Simulation summary

formula & space group & theory & remark & b [Å] & lattice parameter c [Å] & ⟨d$_{NN}$⟩ [Å] \\
\hline
LuLaF$_6$ & P2/m & PBE & doubtful & 4.050 & 7.008 & 2.271 \\